Simulation summary

Compound, Symmetry, System, expt., Theory, Result
GeSi2O6(116), #96, -, -, DFT (r2SCAN), surface energy σ 1.73 J/m²
arsenic(III) selenide, #5, carriers: electrons, As2Se3 (phase not stated): electron mass = 0.36 m_e, "HSE06 with spin-orbit coupling where it matters, over all directions", average electron effective mass 0.50 m0
In2TeS4, #87, -, -, r²SCAN+rVV10, crystal density 4.51 g/cm3; decomposition energy (negative if stable) 48 meV/atom; atomisation energy per atom 3.38 eV/atom
Mg2MnTi3O8, R3m, -, -, DFT (r2SCAN), elastic shear modulus 68 GPa; modulus of elasticity in tension 180 GPa
ZnSc2S4, #227, -, -, DFT (r2SCAN), elastic shear modulus 37 GPa; modulus of elasticity in tension 97 GPa
FeCoNi6, #225, -, -, DFT (r2SCAN), maximum local magnetic moment 3.19 μB; saturation magnetic polarisation Js 1.29 T; magnitude of the spin polarization at the Fermi level 67 %; energetic preference for ferromagnetism over the lowest-lying alternative ordering 16 meV per magnetic atom
Ni9Pt, I4/mmm, -, -, DFT (r2SCAN), magnetic moment per atom 0.73 μB/atom
BaCuScTe3, #63, "temperature: 600, bands: hse06, carriers: holes, doping: 19", -, "strained cells' levels (r²SCAN, without spin-orbit coupling)", deformation potential E_def of the valence band 1.9 eV
strontium orthosilicate, #33, -, "Sr2SiO4 (orthorhombic, Pnma): formation enthalpy = -2305 kJ/mol (298 K)", DFT (r2SCAN), formation enthalpy -3.30 eV/atom
calcium pyrovanadate, #12, -, -, "r²SCAN with the gap of HSE06, with independent particles", k_film(193 nm) 0.93; thin-film refractive index (n) at λ = 193 nm 1.87
Cu3TaTe4, Fmm2, -, -, "derived from AMSET without the carriers' screening of phonons (r²SCAN's bands fitted to HSE06's, with spin-orbit coupling), and from the phonons' Boltzmann equation (r²SCAN)", "ZT_max (n-type, T = 600 K, κph scaled from 300 K) 1.01"
LuMgAu2Sn2, #115, -, -, "r²SCAN, from the optical spectrum", intraband plasma energy ħω_p 4.24 eV
Lu2MoO6, P2/c, temperature: 300, -, Boltzmann equation in r²SCAN+U, "mean phonon thermal conductivity κph at 300 K calculated using r2SCAN with a Hubbard U correction 4.37 W/m-K; lattice thermal conductivity along the least conductive direction at 300 K (BTE, r2SCAN+U) 3.68 W/m-K; ratio of maximum to minimum directional lattice thermal conductivity at 300 K from the Boltzmann transport equation with r2SCAN+U 1.42; mean relative phonon linewidth at 300 K (r2SCAN+U) 2.2 %; coherence fraction κC/κL at 300 K (r2SCAN+U, BTE) 11.47 %"
Bi2O5(001), #15, -, -, r²SCAN+rVV10, surface energy σ 0.73 J/m²
TiWO5, #82, -, -, r²SCAN+U, calculated E_gap 2.45 eV
Na6LiSc14As7S14(2-1-11), #147, -, -, r²SCAN+rVV10, surface energy σ 0.86 J/m²
Tl3SbS3, R3m, -, -, r²SCAN+rVV10, B0 25 GPa
molybdenum disilicide(102), #62, -, -, DFT (r2SCAN), surface energy σ 2.13 J/m²
BaPbZrPoO6, #15, element: Zr, -, harmonic phonons in HSE06 (as a correction to r²SCAN's), "HSE06 frequency of the softest zone-centre optic mode (negative when imaginary) -78 cm⁻¹; ω_max(Γ) (HSE06, no LO-TO splitting) 728 cm⁻¹; lowest phonon frequency at cell-doubling wavevectors (HSE06, negative if imaginary) -66 cm⁻¹; largest imaginary phonon frequency (HSE06, given as negative, 0 if none) -78 cm⁻¹; highest HSE06 phonon frequency 728 cm⁻¹"
YCuTe2, #156, "temperature: 900, bands: hse06, carriers: holes, doping: 19", -, phonons at Γ and the response to a field (r²SCAN), AMSET input static dielectric constant ε0 16.8; effective phonon energy for polar optical scattering 21 meV
CaHf2O5, #14, -, -, DFT (r2SCAN), calculated Kane energy at the minimum direct band gap 0.03 eV
K2Ge2TaNbO10, #33, -, -, DFT (r2SCAN), formation enthalpy -2.47 eV/atom
ordered BeTe0.5Se0.5, #122, -, -, HSE06+D3, volume 18.7 A^3/atom
lutetium titanate, #4, -, -, r²SCAN+U, magnetic moment per atom 0.00 μB/atom